Calculated properties

When lithium replacing gallium complexed with titanium replacing gallium in β-gallium oxide (C2/m) (charge +2, spin 3/2, on the Ga site with 4 O at a mean 1.84 Å and the Ga site with 6 O at a mean 2.00 Å, about Cs symmetry, nucleus: Ga with 6 O at 1.93 to 2.06 Å, 4.4 Å from the atom with the most spin, mean of 2 alike) is calculated with r2SCAN on HSE06 geometries (remark: the ground state is unsure; the sign means little, as η is near 1), the C_Q(⁶⁹Ga) is 10.3 MHz.
When cadmium replacing gallium complexed with zinc replacing gallium in α-gallium nitride (charge -1, spin 1/2, about C1 symmetry, nucleus: Ga with 4 N at 1.91 to 1.95 Å, 1.91 Å from the atom with the most spin) is calculated with r2SCAN on HSE06 geometries, the C_Q(⁶⁹Ga) is -8.27 MHz and the spin density integrated over the atom's Voronoi cell is -0.005 electrons.